Computed values

CaN2, (100) film, about 9 Å thick, with Ba for the outermost Ca | DFT-PBE | avg. NN distance rNN: 1.612 Å | distance between the outermost atomic planes: 7.586 Å | nearest-neighbor distance between a substituted site and the rest of the film: 2.391 Å
GeSiO4 [C2221], (110) surface, 5.0 Å film | DFT-PBEsol | avg. NN distance rNN: 1.672 Å | film thickness (nucleus to nucleus): 2.374 Å | shortest interatomic contact: 1.637 Å
CsTlClI [P4mm], (110) face, 7.0 Å thin film | DFT-PBE | avg. NN distance rNN: 3.149 Å | film thickness (nucleus to nucleus): 3.541 Å | shortest interatomic contact: 2.922 Å
monoclinic gallium monotelluride [C2/m], two-dimensional structure, 1 ML | PBE+D3(BJ) | avg. NN distance rNN: 2.560 Å | distance between the outermost atomic planes: 5.489 Å | cell parameter a: 4.093 Å | b-axis lattice constant: 23.49 Å
Ni3Cu3Al2 [R-3m], (11-20) surface, 4.1 Å film | DFT-PBE | avg. NN distance rNN: 2.436 Å | film thickness (nucleus to nucleus): 2.195 Å | shortest interatomic contact: 2.388 Å
ordered Sc0.6In0.4N [C2/m], (100) face, 13.8 Å thin film | DFT-PBEsol | avg. NN distance rNN: 2.173 Å | film thickness (nucleus to nucleus): 12.63 Å | shortest interatomic contact: 1.991 Å
TiNbCu4 [Amm2], (110) face, 3.8 Å thin film | DFT-PBEsol | avg. NN distance rNN: 2.444 Å | film thickness (nucleus to nucleus): 2.956 Å | shortest interatomic contact: 2.429 Å
diarsenic triselenide [P2_1/c], two-dimensional structure, thickness of 2 layers | PBE+D3(BJ) | avg. NN distance rNN: 2.425 Å | distance between the outermost atomic planes: 8.048 Å | mean interlayer distance: 4.885 Å